Hf₀.₅Zr₀.₅O₂ (polar orthorhombic, No. 29) doped with Sr and W on 6.25% and 6.25% of the cation sites respectively, fully relaxed Hf₁₄Zr₁₄Sr₂W₂O₆₄ supercell, one special quasi-random structure by LDA -> mean static permittivity (at fixed strain) 25.0, static permittivity along the long axis a (at fixed strain) 21.7, static permittivity along b (at fixed strain) 27.8, static permittivity along the polar axis c (at fixed strain) 25.6
O_i near the a-HfO₂/1L-WSe₂ interface, 0.2 Å into the monolayer WSe2 from interface 1, bonded to 1 Hf + 1 Se at charge 0, bonded to 3 Hf at charge -2 by HSE06+D3(BJ) (remark: one site in one model; this method missed its lab check) -> isotropic W-183 hyperfine coupling of the atom with the most spin (charge state -1) 109.3 MHz